Calculated properties

According to binary-encounter-Bethe (BEB) theory on G0W0 levels//ωB97X-D3(BJ), gaseous P4 (name: tetraphosphorus) (remark: not checked against measurements) has a position of the maximum in the electron ionisation cross-section of 54 eV.
According to r²SCAN on r²SCAN+rVV10 geometries, a Cl atom (in ClF, which has no bond to the surface; bonded to F) of reacted ClF3 (split into ClF (with no bond to the surface), CH3F (with CH3 from the slab, with no bond to the surface) and F (on Si)) on CH3-terminated Si(111) (one CH3 per surface Si atom) (coverage = 0.87/nm2) (remark: other products may be lower; less sure, as electrons probably drifted into a level that the hole pulls down; a charge-transfer final state, so the main line may lie higher) has a Bader charge on core-ionised Cl, counting the hole's positive charge of 0.51 e and a change in adsorbate Bader electron population from the ground state to the core-hole state (overestimates electron transfer) of 0.77.
At the DFT (r2SCAN) level, an O atom (bonded to 2 In and 2 Zn; 2.86 Å from the defect) at an O vacancy holding two H (charge +2; as one H on metal and a hydroxyl; the missing O was bonded to 3 In and 1 Zn; nearest metals Zn at 1.8 Å, In at 2.2 Å, In at 2.3 Å, In at 2.8 Å and In at 3.0 Å) in amorphous In-Zn oxide (In:Zn = 1:1) (remark: not checked against measurements; a learned potential made the glass; without the cell's charged background, about 0.2 eV higher per unit of positive charge; with the core hole its sign may differ) shows an O 1s binding energy shift in the initial-state approximation, relative to the O mean in the pristine film of 0.40 eV and an O 1s binding energy shift in the initial-state approximation, relative to the same atom without the defect of 0.20 eV.
At the hybrid DFT (HSE06) level, a Ga-site vacancy close to the interface of Si3N4 on the polar Al0.25Ga0.75N faces (distance into Al0.25Ga0.75N from interface 1 of 5.8 Å, interface 1 being the metal-polar (0001) face of Al0.25Ga0.75N against Si3N4, neighbours 4 N) (remark: one site in one model; a broken-symmetry spin state) shows a total spin moment in charge state +1 of 0.00 Bohr magnetons, a d_min(N–N) across the vacancy, q = +1 of 3.53 Å and a Hirshfeld spin moment of the N atom carrying the most spin, charge state +1 of -0.75 Bohr magnetons.
At the PBEsol ΔSCF on r²SCAN+rVV10 geometries level, a surface Ga atom (bonded to H and 3 O; 0.2 Å above the adsorbate-free surface's top heavy atom) beside reacted SiH3(NiPr2) (split into C6H16NSi (on Ga and O) and H (on Ga)) on clean β-Ga2O3(010) surface (coverage = 0.73/nm2) (remark: its lab check passed, but had no case like this; the surface is metastable, as it has a lower form; other products may be lower) shows a Ga 2p3/2 CLS relative to the substrate component of -0.15 eV.
At the PBEsol with a finer k-mesh on r²SCAN+rVV10 geometries level, the TiN/o-Hf0.5Zr0.5O2/TiN stack in short circuit ((001)-oriented Pca2_1 film, Ti-terminated (111) electrodes) (8 cation planes thick, ordered alloy, rock-salt TiN strained to fit the film, abrupt single-domain model, polarization counted from cubic fluorite, with V in place of all the outermost cations and 1/2 O added for each outermost cation at its top interface, polarized toward the top interface) (remark: the same calculation in HSE06 missed its lab check; sensitive to spin) shows an electron Schottky barrier height with polarization pointing away from the interface of 0.87 eV, an EC − EF at the interface that the polarisation points towards of 1.66 eV, a hole Schottky barrier height with polarization pointing away from the interface of 3.19 eV and a depth of the valence-band maximum below the electrode Fermi level (P toward the interface) of 2.40 eV.
At the HISS level, O vacancy with 2 added H atoms near the monoclinic HfO2(001)/amorphous SiO2 interface (2.0 Å from interface 1 on the amorphous SiO2 side) (remark: one site in one model; the passivant doesn't stay bonded at the defect; the same calculation in HSE06 missed its lab check) shows a height of the +4/+2 charge-state transition level above the valence band maximum of monoclinic HfO2 of 3.01 eV.
According to hybrid DFT (HSE06), defect complex of an oxygen vacancy and an added fluorine atom near the a-HfO2/a-Al2O3 heterointerface (0.9 Å from interface 1 on the amorphous Al2O3 side) (remark: one site in one model; a lower structure may be missing; not checked against measurements) has a reaction energy of passivation with F2 as the atomic reservoir, EF at midgap of amorphous HfO2 (negative if exothermic) of -5.41 eV and a passivation reaction energy at the midgap Fermi level of amorphous HfO2, HF consumed and 1/2 H2 formed (negative if exothermic) of -2.51 eV.
At the r²SCAN+rVV10 level, a shorted capacitor of polar (Pca21) Hf0.5Zr0.5O2 (001) between Ti(0001) electrodes (8 cation planes thick, ordered alloy, hcp Ti strained to fit the film, abrupt single-domain model, polarization counted from cubic fluorite, polarized from bottom to top, with one O moved from the film's outermost layer into the electrode at the top interface, one per 79 Å², neutral cell, planes counted from the interface that the polarization points away from) (remark: not checked against measurements; the film became distorted at an interface) shows a DOS at the Fermi level in cation layer 1 of 0.12 per eV per cation, a DOS at the Fermi level in cation layer 2 of 0.0083 per eV per cation, a DOS at the Fermi level in cation layer 3 of 0.00096 per eV per cation, a DOS at the Fermi level in cation layer 4 of 0.00018 per eV per cation, a DOS at the Fermi level in cation layer 5 of 0.00071 per eV per cation and a DOS at the Fermi level in cation layer 6 of 0.011 per eV per cation.
According to RPBE//rev-vdW-DF2, Ni(CH2CHCH2)Cp adsorbed on Ni-terminated δ-Ni2Si(100) (axes b < a < c) precovered with 7.6 H per nm² (simulation cell of 1.05 nm² in the surface plane) (remark: the same calculation in rev-vdW-DF2 missed its lab check on clean surfaces; it binds differently on the clean surface) has a shift in adsorption energy vs. the clean surface (positive if weaker) of 1.57 eV.
At the rev-vdW-DF2 level, chlorine ad-atom on a free-standing BiOCl sheet one layer thick (remark: not checked against measurements) shows a binding energy of the free neutral atom to the sheet (positive if bound) of 0.58 eV.
At the RPBE ΔSCF on r²SCAN+rVV10 geometries level, a B atom (bonded to 3 C, and to N of the surface) of intact adsorbed BMe3 on bare (100) face of TiN (coverage = 0.86/nm2) (remark: not checked against measurements; the hole is probably overscreened in this small cell) shows a core-level B 1s binding-energy shift (relative to B bonded to 3 C in gaseous BMe3, after adding the adsorbate-free surface's work function) of -3.19 eV.
According to PBEsol with a finer k-mesh on r²SCAN+rVV10 geometries, a tetragonal-phase (P4mm) PbTiO3 (001) capacitor with a SrO-ended SrRuO3(001) lower electrode and an Au(001) upper electrode, shorted (film of 17 cation planes, TiO2-terminated on both sides, cubic SrRuO3 perovskite and fcc gold adopting the film's in-plane lattice, abrupt single-domain model, polarized away from the top interface by spontaneous reversal from the opposite polarity) (remark: the same calculation in HSE06 missed its lab check; the top electrode is strained by up to 5.7%; sensitive to the k-mesh; carriers spilled into the film in r2SCAN+rVV10, so barriers and fields reflect a pinned band edge, not the interface) has an electron Schottky barrier height with polarization pointing away from the interface of 0.90 eV, an EC − EF at the interface that the polarisation points towards of -0.22 eV, a hole Schottky barrier height with polarization pointing away from the interface of 0.72 eV and a depth of the valence-band maximum below the electrode Fermi level (P toward the interface) of 1.84 eV.
According to hybrid DFT (HSE06), Pb incorporated on the Ga sublattice (PbGa) in gallium antimonide GaSb (chemical potentials referenced to the elemental phases) (remark: an unsure finite-size correction; not checked against measurements) has an energy of defect formation with the Fermi level at the gap centre of 1.39 eV, a stable charge state q at midgap EF of 1 e and a formation energy E_f of the defect with charge +1 for a Fermi level at the top of the valence band of 0.95 eV.
According to LAK on r²SCAN geometries, an O atom (bonded to 4 In at 2.10 to 2.25 Å) in amorphous In-Ga oxide (In:Ga = 2:1) (defect-free, quenched sample 6) (remark: such values missed their lab check; a learned potential made the glass) has a ¹⁷O quadrupole coupling C_Q (eQV_zz/h) of 1.88 MHz.
According to RPBE on r²SCAN geometries, Pd on W's site in amorphous W36Si14N50 (mean over sites) (remark: not checked against measurements; a learned potential made the glass; the glass settled further at some sites) has a substitutional formation energy referenced to bulk Pd and bulk W of 0.25 eV.
At the PBEsol ΔSCF on r²SCAN+rVV10 geometries level, a Cl atom (bonded to Si, and to Si of the surface) of intact adsorbed SiMe3Cl on bare Si0.5Ge0.5(100), with buckled dimers (p(2×2)) (coverage 0.82 per nm²) (remark: not checked against measurements; one random arrangement of the alloy; at best metastable, as a reacted form is lower) shows a ΔBE(Cl 2p3/2) relative to gas-phase (CH3)3SiCl (Cl bonded to Si) of -0.23 eV.
At the r²SCAN+rVV10 level, SiH(NMe2)3 adsorbed on bare GaN(10-10) (molecular adsorption, coverage 1.01 nm⁻²) (remark: not checked against measurements; at best metastable, as a reacted form is lower in r2SCAN+rVV10) shows an adsorption energy, negative when adsorption is favourable of -2.17 eV.
At the DFT (r2SCAN) level, Hg incorporated on the Sn sublattice (HgSn) in rutile SnO2 in P42/mnm, no. 136 (total magnetic moment 1 μB for q = +1 and 2 μB for q = 0) (remark: one charge would lose its carrier to a band; such energies were too low in their lab check) shows an Eem^vert (e⁻ capture, initial q = +1) of 1.04 eV and a vertical photoionization energy for hole emission from charge state +1 of 0.74 eV.
According to DFT (r2SCAN), an O atom (bonded to 1 In, 1 Ga and 1 Zn; 3.24 Å from the defect) at interstitial H (charge -1; as a hydroxyl; nearest metals Zn at 2.2 Å, In at 2.4 Å, Zn at 2.4 Å, Zn at 2.7 Å and Zn at 3.0 Å) in amorphous In-Ga-Zn-O (In:Ga:Zn = 1:1:2) (remark: not checked against measurements; a learned potential made the glass; it may ionize in a larger cell; metals trap two of the electrons, and in HSE06 such forms are almost never as stable as charge +1; without the cell's charged background, about 0.2 eV higher per unit of positive charge; with the core hole its sign may differ) has an O 1s binding energy shift in the initial-state approximation, relative to the O mean in the pristine film of -0.42 eV and an O 1s binding energy shift in the initial-state approximation, relative to the same atom without the defect of 0.10 eV.
At the HISS level, interstitial Zn near the interface of amorphous Al2O3 on amorphous InGa3Zn2O8 (4.8 Å into the amorphous Al2O3 from interface 2, bonded to 4 O at charge +2, Fermi level at the VBM of amorphous InGa3Zn2O8, against hcp Zn) (remark: one site in one model; a hybrid's energy for a metal is a doubtful reference; not checked against measurements) shows a formation energy, charge state +2 of -7.45 eV.
According to r²SCAN ΔSCF, a hydroxyl's O at an O vacancy holding two H (charge +2) in amorphous In-Ga-Zn oxide (In:Ga:Zn = 5:1:6) (remark: a learned potential made the glass; without the cell's charged background, about 0.2 eV higher per unit of positive charge; some sites include a lasting rearrangement of the glass) has a site-averaged O 1s CLS (7 sites, site BE minus mean O BE in the defect-free film) of 1.32 eV, a XPS binding-energy shift of O 1s from the oxygen average in the defect-free film (lowest value among 7 sites) of 0.90 eV and an Eb(O 1s, highest of 7 sites) − Eb(O 1s, defect-free film mean) of 1.71 eV.
According to ωB97M-V/SMD//B3LYP-D4, Zr-O scission by HOAc (aqueous, ZrO2 modeled as the cluster Zr(OH)3-OZr(OH)3) (with 3 extra explicit water molecules and 1 M etchant, route where the new group first attaches to the metal) (remark: this method missed its lab check; in ωB97M-V/SMD it lies below a neighboring minimum, so is no barrier from that side; includes the metal's uptake of water; the metal may hold too few waters; forms with a further bridge, which can be much lower, were left out) has a ΔG‡(TS2, H transfer) measured from the separated reactants at 25 °C of -87.6 kJ mol⁻¹.
At the DFT (r2SCAN) level, C solute at the bcc W Σ5 (001) twist grain boundary (optimal segregation site, A = 1.00 nm² per solute atom) shows a distance from the C solute to the nearest W atom of 2.15 Å, a Bader partial charge of the C impurity atom of -1.63 e and a Voronoi volume VV of solute C of 10.5 Å^3.
According to RPBE-D3//r²SCAN+rVV10, SiHMe3 adsorbed on α-cristobalite SiO2(101) with 4.9 F per nm² (molecular adsorption, coverage 0.61 nm⁻²) (remark: not checked against measurements) has an adsorption energy, negative when adsorption is favourable of -0.38 eV.
According to harmonic transition-state theory on r²SCAN+rVV10//rev-vdW-DF2, the surface reaction Al(CH3)Cl* → Al(CH3)* + Cl* over η2-CuAl(001) (Al/Cu termination, b < c < a setting) (remark: the same calculation in rev-vdW-DF2 missed its lab check on barriers) has a log10 k_fwd (s⁻¹) at 200 °C of 5.9, a log10 k_fwd (s⁻¹) at 300 °C of 7.1, a log10 k_fwd (s⁻¹) at 400 °C of 8.0 and a log10 of the backward rate constant in site⁻¹ s⁻¹ at 300 °C and unit coverages of 8.5.
According to HSE06 on r²SCAN+rVV10 geometries, cation-codoped polar orthorhombic ZrO2 containing Y (6.25% of cation sites) and Mo (3.12% of cation sites) (σ = 0, Zr29Y2MoO64 SQS (one configuration), homogeneous P reversal through Pbcm, O anions traversing the metal planes) (remark: not checked against measurements) has a ferroelectric switching barrier of 159.7 meV per formula unit.
According to rev-vdW-DF2, NO on the (111) surface of rhodium precovered with 3.0 PF3 species per nm² (simulation cell of 1.01 nm² in the surface plane) has a shortest interfacial N–Rh bond, adsorbate N to surface Rh of 2.02 Å and a N–O bond length in the adsorbate of 1.21 Å.
According to HSE06 on r²SCAN geometries, an O atom (bonded to 1 Ga and 3 Zn; 3.23 Å from the defect) at an O vacancy (charge +2; the missing O was bonded to 4 Zn; nearest metals Zn at 1.6 Å, Zn at 1.9 Å, Zn at 2.2 Å, Zn at 2.5 Å and Zn at 3.1 Å) in amorphous Ga-Zn oxide (Ga:Zn = 1:5) (remark: such values missed their lab check; a learned potential made the glass; includes a lasting rearrangement of the glass) has a ¹⁷O quadrupole coupling C_Q (eQV_zz/h) of -1.85 MHz.
According to HSE06-D3(BJ)//r²SCAN+rVV10, the etch step (*O)SiF3 + HF(g) + HF(g) → *OH + HF(g) + SiF4(g) (HF breaking the last Si-O back bond, with a second HF as the proton's relay; once the site has reacted with 2 HF; the site also has a dative bond to *NH2) on amorphous Si2N2O surface bearing 1.7 NH2 groups, 3.4 OH groups and 3.4 NH groups per square nanometer (reacting Si with initial Si–F 1.64, 1.64, 1.67 Å, Si–N 1.75 Å and Si–O 1.77 Å, 1.77 Å bond cleaved, 1.18 nm² supercell) (remark: not checked against measurements; a proton is already shared or passed in the adsorbed state; one patch of a glass that a learned potential made; one site of one small amorphous model; other bonds change too; the reference surface relaxed to a lower form; the surface is metastable, as it has a lower form) has a simultaneous adsorption energy of both reactant molecules (below zero when bound) of -1.31 eV.
At the r²SCAN ΔSCF on r²SCAN+rVV10 geometries level, a Cl atom (bonded to Si) of intact adsorbed SiMeCl3 on clean Mo(110) (coverage = 0.89/nm2) (remark: not checked against measurements; at best metastable, as a reacted form is lower; the hole is probably overscreened in this small cell; a charge-transfer final state, so the main line may lie higher) shows a core-level Cl 2p3/2 binding-energy shift (relative to Cl bonded to Si in gaseous SiMeCl3, after adding the adsorbate-free surface's work function) of -0.72 eV and a final-state (screening) part of the Cl 2p3/2 shift (relative to Cl bonded to Si in gaseous SiMeCl3, after adding the adsorbate-free surface's work function) of -1.87 eV.
According to rev-vdW-DF2, SiBr2 adsorbed on Sc/Si-terminated ScSi(010) (axes c < a < b) has a shortest interfacial Br–Sc bond, adsorbate Br to surface Sc of 2.88 Å, a shortest adsorbate-surface Si-Si bond length of 2.38 Å, a shortest interfacial Si–Sc bond, adsorbate Si to surface Sc of 3.13 Å and a max. Br-Si bond length (adsorbate) of 2.74 Å.